Simulation summary

formula  system  functional  remark  result
romarchite (OSn)  Sb substitutional on Sn, in the growth that favours it most, with chemical potentials relative to the elements of -0.02 eV for Sb and 0 eV for Sn  r²SCAN+rVV10 with HSE06 band edges + a hydrogenic model with r²SCAN's band mass  an unsure finite-size correction; not checked against measurements  formation energy in the 0 charge state with the Fermi level at the valence band maximum 1.06 eV
alpha-quartz O₂Si  vacancy-C pair (Va_O–C_Si), charge +2  DFT-r2SCAN  such values missed their lab check; an unsure alignment  O 1s EB(defective) − EB(pristine) in the initial-state picture for an atom 5.2 Å from the defect centre 1.47 eV; Si 2p EB(defective) − EB(pristine) in the initial-state picture for an atom 5.2 Å from the defect centre 2.16 eV; Si 2p EB(defective) − EB(pristine) in the initial-state picture for an atom 5.3 Å from the defect centre 2.15 eV
hydroxylated α-Al₂O₃(0001) termination with 15.3 μ-OH/nm²  Cl atom (bonded to Sn; accepting an H bond from O; one of 4 alike) of intact adsorbed SnCl4, coverage 0.73 per nm²  HSE06 ΔSCF on r²SCAN+rVV10 geometries  not checked against measurements; a bond of the surface opens  Cl 2p3/2 core-electron binding energy shift (ΔCEBE) relative to Cl bound to Sn in an isolated SnCl₄ molecule -2.86 eV
Ru(cyclo[C(CHCH3)CHCHCHCH])(EtCp) adsorbed on Ru/Si-terminated CsCl-type RuSi(110)  -  RPBE//rev-vdW-DF2  the same calculation in rev-vdW-DF2 missed its lab check  formation energy relative to Ru(s), CH₄(g) and H₂(g) 18.24 eV